Computed values

At the r2SCAN level, tetragonal ordered CdGe0.5Si0.5P2 (I-4) shows a compression modulus of 78 GPa.
According to G₀W₀@r2SCAN, rhombohedral yttrium bismuth selenide (YBiSe3) (R3m) (start: r²SCAN) has a minimum direct gap from r²SCAN-based G₀W₀ of 1.74 eV and an E_g,dir − E_g (G0W0 on r2SCAN) of 0.00 eV.
According to r2SCAN, from the Fermi surface, cubic zirconium platinum nitride (Zr4Pt2N) (Fd-3m) has a mean intraband plasma frequency of 1.03 eV.
At the r2SCAN with the gap of HSE06, with independent particles level, Zn3In2Se6 (R3) shows a maximum refractive index over all polarization directions at a wavelength of 1550 nm of 2.57.